Simulation summary

* In0.5Ga0.5As0.5Sb0.5/In0.1875Al0.8125As on InP(001): HSE06+SOC conduction band offset of In0.1875Al0.8125As with respect to In0.5Ga0.5As0.5Sb0.5 0.429 eV, valence band offset of In0.5Ga0.5As0.5Sb0.5 with respect to In0.1875Al0.8125As 0.915 eV, calculated band gap Eg of In0.5Ga0.5As0.5Sb0.5 0.409 eV, calculated band gap Eg of In0.1875Al0.8125As 1.75 eV
* HgCdTe (Hg fraction 0.6875)/Hg0.125Zn0.375Cd0.5Te interface on CdTe(110): HSE06+SOC conduction band offset of Hg0.125Zn0.375Cd0.5Te with respect to Hg0.6875Cd0.3125Te 0.670 eV, valence band offset of Hg0.6875Cd0.3125Te with respect to Hg0.125Zn0.375Cd0.5Te 0.209 eV, calculated band gap Eg of Hg0.6875Cd0.3125Te 0.107 eV, calculated band gap Eg of Hg0.125Zn0.375Cd0.5Te 0.986 eV
* In0.375Ga0.625As0.125Sb0.875/AlGaSb (Al fraction 0.1875) interface on GaSb(001): HSE06+SOC conduction band offset of Al0.1875Ga0.8125Sb with respect to In0.375Ga0.625As0.125Sb0.875 0.378 eV, valence band offset of In0.375Ga0.625As0.125Sb0.875 with respect to Al0.1875Ga0.8125Sb 0.122 eV, calculated band gap Eg of In0.375Ga0.625As0.125Sb0.875 0.300 eV, calculated band gap Eg of Al0.1875Ga0.8125Sb 0.800 eV
* In0.1875Ga0.8125As0.75Sb0.25/AlAs interface on GaAs(001): HSE06+SOC conduction band offset of AlAs with respect to In0.1875Ga0.8125As0.75Sb0.25 0.199 eV, valence band offset of In0.1875Ga0.8125As0.75Sb0.25 with respect to AlAs 1.05 eV, calculated band gap Eg of In0.1875Ga0.8125As0.75Sb0.25 0.726 eV, calculated band gap Eg of AlAs 1.97 eV
* GaAs0.3125Sb0.6875/AlAs on In0.25Al0.75As(001): HSE06+SOC conduction band offset of AlAs with respect to GaAs0.3125Sb0.6875 -0.145 eV, valence band offset of GaAs0.3125Sb0.6875 with respect to AlAs 1.25 eV, calculated band gap Eg of GaAs0.3125Sb0.6875 0.720 eV, calculated band gap Eg of AlAs 1.82 eV
* In0.375Al0.625P0.9375Sb0.0625/ZnSeTe (Te fraction 0.3125) interface on In0.3125Ga0.6875As(110): HSE06+SOC (remark: this method failed a lab check: barrier for electrons) conduction band offset of ZnSe0.6875Te0.3125 with respect to In0.375Al0.625P0.9375Sb0.0625 -0.0624 eV
* GaSb/In0.0625Al0.9375As on In0.55Ga0.45As(001): HSE06+SOC conduction band offset of In0.0625Al0.9375As with respect to GaSb -0.244 eV, valence band offset of GaSb with respect to In0.0625Al0.9375As 1.25 eV, calculated band gap Eg of GaSb 0.650 eV, calculated band gap Eg of In0.0625Al0.9375As 1.65 eV
* InAs/In0.875Al0.125As0.625P0.375 interface on InP(001): HSE06+SOC conduction band offset of In0.875Al0.125As0.625P0.375 with respect to InAs 0.349 eV, valence band offset of InAs with respect to In0.875Al0.125As0.625P0.375 0.295 eV, calculated band gap Eg of InAs 0.319 eV, calculated band gap Eg of In0.875Al0.125As0.625P0.375 0.963 eV
* β-Ga2O3/β-AlGaO3 interface on β-AlGaO3(010): a dielectric-dependent hybrid+SOC conduction band offset of β-AlGaO3 with respect to β-Ga2O3 1.15 eV, calculated band gap Eg of β-Ga2O3 5.23 eV, calculated band gap Eg of β-AlGaO3 6.41 eV
* InGaAs (In fraction 0.8125)/InAs interface on In0.875Al0.125As(001): HSE06+SOC conduction band offset of InAs with respect to In0.8125Ga0.1875As -0.0282 eV, valence band offset of In0.8125Ga0.1875As with respect to InAs -0.0145 eV, calculated band gap Eg of In0.8125Ga0.1875As 0.351 eV, calculated band gap Eg of InAs 0.308 eV
* GaAs0.25Sb0.75/AlAs on In0.3Ga0.7As(001): HSE06+SOC conduction band offset of AlAs with respect to GaAs0.25Sb0.75 -0.185 eV, valence band offset of GaAs0.25Sb0.75 with respect to AlAs 1.32 eV, calculated band gap Eg of GaAs0.25Sb0.75 0.671 eV, calculated band gap Eg of AlAs 1.81 eV
* InGaAs (In fraction 0.375)/InAlAs (In fraction 0.25) interface on In0.25Ga0.75As(001): HSE06+SOC conduction band offset of In0.25Al0.75As with respect to In0.375Ga0.625As 0.721 eV, valence band offset of In0.375Ga0.625As with respect to In0.25Al0.75As 0.441 eV, calculated band gap Eg of In0.375Ga0.625As 0.770 eV, calculated band gap Eg of In0.25Al0.75As 1.93 eV
* AlGaN (Al fraction 0.375)/InGaN (In fraction 0.125) interface on Al0.375Ga0.625N(0001): HSE06+SOC conduction band offset of In0.125Ga0.875N with respect to Al0.375Ga0.625N -0.811 eV, calculated band gap Eg of Al0.375Ga0.625N 4.03 eV, calculated band gap Eg of In0.125Ga0.875N 2.73 eV
* In0.4375Ga0.5625As0.625P0.375/In0.0625Al0.3125Ga0.625P interface on GaAs(001): HSE06+SOC conduction band offset of In0.0625Al0.3125Ga0.625P with respect to In0.4375Ga0.5625As0.625P0.375 0.165 eV, valence band offset of In0.4375Ga0.5625As0.625P0.375 with respect to In0.0625Al0.3125Ga0.625P 0.434 eV, calculated band gap Eg of In0.4375Ga0.5625As0.625P0.375 1.20 eV, calculated band gap Eg of In0.0625Al0.3125Ga0.625P 1.80 eV
* β-Al0.75In0.25GaO3/β-(Al0.25Ga0.75)2O3 interface on β-(Al0.25Ga0.75)2O3(001): a dielectric-dependent hybrid+SOC conduction band offset of β-(Al0.25Ga0.75)2O3 with respect to β-Al0.75In0.25GaO3 -0.0133 eV, calculated band gap Eg of β-Al0.75In0.25GaO3 5.58 eV, calculated band gap Eg of β-(Al0.25Ga0.75)2O3 5.55 eV
* InGaSb (In fraction 0.3125)/In0.25Al0.375Ga0.375Sb interface on In0.125Al0.875Sb(001): HSE06+SOC conduction band offset of In0.25Al0.375Ga0.375Sb with respect to In0.3125Ga0.6875Sb 0.401 eV, valence band offset of In0.3125Ga0.6875Sb with respect to In0.25Al0.375Ga0.375Sb 0.177 eV, calculated band gap Eg of In0.3125Ga0.6875Sb 0.299 eV, calculated band gap Eg of In0.25Al0.375Ga0.375Sb 0.878 eV
* ZnTe/MgS interface on Zn0.03Cd0.97S(001): HSE06+SOC conduction band offset of MgS with respect to ZnTe -0.242 eV, valence band offset of ZnTe with respect to MgS 2.54 eV, calculated band gap Eg of ZnTe 2.02 eV, calculated band gap Eg of MgS 4.32 eV
* GaAsSb (Sb fraction 0.4375)/AlGaAs (Al fraction 0.6875) interface on GaAs(001): HSE06+SOC conduction band offset of Al0.6875Ga0.3125As with respect to GaAs0.5625Sb0.4375 0.0913 eV, valence band offset of GaAs0.5625Sb0.4375 with respect to Al0.6875Ga0.3125As 0.997 eV, calculated band gap Eg of GaAs0.5625Sb0.4375 0.866 eV, calculated band gap Eg of Al0.6875Ga0.3125As 1.95 eV
* HgCdTe (Hg fraction 0.6875)/Hg0.3125Zn0.5625Cd0.125Te interface on CdTe(001): HSE06+SOC conduction band offset of Hg0.3125Zn0.5625Cd0.125Te with respect to Hg0.6875Cd0.3125Te 0.596 eV, valence band offset of Hg0.6875Cd0.3125Te with respect to Hg0.3125Zn0.5625Cd0.125Te 0.0657 eV, calculated band gap Eg of Hg0.6875Cd0.3125Te 0.105 eV, calculated band gap Eg of Hg0.3125Zn0.5625Cd0.125Te 0.767 eV
* AlAsP (P fraction 0.375)/Ge interface on Ge(110): HSE06+SOC (remark: this method failed a lab check: barrier for electrons) conduction band offset of Ge with respect to AlAs0.625P0.375 0.114 eV
* InGaSb (In fraction 0.5)/In0.375Al0.1875Ga0.4375Sb interface on In0.25Al0.75Sb(001): HSE06+SOC conduction band offset of In0.375Al0.1875Ga0.4375Sb with respect to In0.5Ga0.5Sb 0.168 eV, valence band offset of In0.5Ga0.5Sb with respect to In0.375Al0.1875Ga0.4375Sb 0.107 eV, calculated band gap Eg of In0.5Ga0.5Sb 0.271 eV, calculated band gap Eg of In0.375Al0.1875Ga0.4375Sb 0.546 eV
* SiGe (Ge fraction 0.3125)/SiGe (Ge fraction 0.03125) interface on Si(001): HSE06+SOC conduction band offset of Si0.96875Ge0.03125 with respect to Si0.6875Ge0.3125 -0.0921 eV, valence band offset of Si0.6875Ge0.3125 with respect to Si0.96875Ge0.03125 0.294 eV, calculated band gap Eg of Si0.6875Ge0.3125 0.896 eV, calculated band gap Eg of Si0.96875Ge0.03125 1.10 eV
* PbZr0.5Hf0.5O3/Ca0.5Pb0.5ZrO3 interface on PrScO3(001): a dielectric-dependent hybrid+SOC (remark: this method failed a lab check: barrier for electrons) conduction band offset of Ca0.5Pb0.5ZrO3 with respect to PbZr0.5Hf0.5O3 1.69 eV
* GaN/In0.125Al0.375Ga0.5N on GaN(0001): HSE06+SOC conduction band offset of In0.125Al0.375Ga0.5N with respect to GaN 0.0367 eV, calculated band gap Eg of GaN 3.22 eV
* Sr0.5Pb0.5TiO3/CaSnO3 interface on SrTiO3(001): a dielectric-dependent hybrid+SOC (remark: this method failed a lab check: barrier for electrons) conduction band offset of CaSnO3 with respect to Sr0.5Pb0.5TiO3 0.788 eV
* In0.25Ga0.75As0.0625Sb0.9375/AlAsSb (Sb fraction 0.875) interface on GaSb(001): HSE06+SOC conduction band offset of AlAs0.125Sb0.875 with respect to In0.25Ga0.75As0.0625Sb0.9375 0.608 eV, valence band offset of In0.25Ga0.75As0.0625Sb0.9375 with respect to AlAs0.125Sb0.875 0.555 eV, calculated band gap Eg of In0.25Ga0.75As0.0625Sb0.9375 0.345 eV, calculated band gap Eg of AlAs0.125Sb0.875 1.51 eV
* InAs/InAlAs (In fraction 0.5) interface on InAs(001): HSE06+SOC conduction band offset of In0.5Al0.5As with respect to InAs 0.621 eV, valence band offset of InAs with respect to In0.5Al0.5As 0.107 eV, calculated band gap Eg of InAs 0.300 eV, calculated band gap Eg of In0.5Al0.5As 1.03 eV
* InGaAs (In fraction 0.625)/In0.1875Al0.6875Ga0.125As0.5625Sb0.4375 interface on InP(001): HSE06+SOC conduction band offset of In0.1875Al0.6875Ga0.125As0.5625Sb0.4375 with respect to In0.625Ga0.375As 1.07 eV, valence band offset of In0.625Ga0.375As with respect to In0.1875Al0.6875Ga0.125As0.5625Sb0.4375 -0.0757 eV, calculated band gap Eg of In0.625Ga0.375As 0.536 eV, calculated band gap Eg of In0.1875Al0.6875Ga0.125As0.5625Sb0.4375 1.53 eV
* InGaAs (In fraction 0.6875)/In0.1875Al0.8125As0.6875Sb0.3125 interface on In0.9375Ga0.0625P(001): HSE06+SOC conduction band offset of In0.1875Al0.8125As0.6875Sb0.3125 with respect to In0.6875Ga0.3125As 1.05 eV, valence band offset of In0.6875Ga0.3125As with respect to In0.1875Al0.8125As0.6875Sb0.3125 0.0795 eV, calculated band gap Eg of In0.6875Ga0.3125As 0.485 eV, calculated band gap Eg of In0.1875Al0.8125As0.6875Sb0.3125 1.61 eV
* GeSn (Sn fraction 0.125)/Si0.21875Ge0.65625Sn0.125 interface on Ge0.885Sn0.115(001): HSE06+SOC conduction band offset of Si0.21875Ge0.65625Sn0.125 with respect to Ge0.875Sn0.125 0.273 eV, valence band offset of Ge0.875Sn0.125 with respect to Si0.21875Ge0.65625Sn0.125 0.121 eV, calculated band gap Eg of Ge0.875Sn0.125 0.277 eV, calculated band gap Eg of Si0.21875Ge0.65625Sn0.125 0.670 eV
* InGaAs (In fraction 0.8125)/AlAsSb (Sb fraction 0.875) interface on InAs(001): HSE06+SOC conduction band offset of AlAs0.125Sb0.875 with respect to In0.8125Ga0.1875As 1.33 eV, valence band offset of In0.8125Ga0.1875As with respect to AlAs0.125Sb0.875 -0.0931 eV, calculated band gap Eg of In0.8125Ga0.1875As 0.262 eV, calculated band gap Eg of AlAs0.125Sb0.875 1.50 eV
* In0.1875Ga0.8125As0.625Sb0.375/Al0.5Ga0.5As0.25Sb0.75 interface on Al0.5Ga0.5As0.25Sb0.75(001): HSE06+SOC conduction band offset of Al0.5Ga0.5As0.25Sb0.75 with respect to In0.1875Ga0.8125As0.625Sb0.375 0.817 eV, valence band offset of In0.1875Ga0.8125As0.625Sb0.375 with respect to Al0.5Ga0.5As0.25Sb0.75 0.118 eV, calculated band gap Eg of In0.1875Ga0.8125As0.625Sb0.375 0.322 eV, calculated band gap Eg of Al0.5Ga0.5As0.25Sb0.75 1.26 eV